r²SCAN run on LiAlGe2N4 (I-42m, no. 121) finished: K0 = 176 GPa
r2SCAN+U run on RhTi23O48 (Cm) finished: K0 = 197 GPa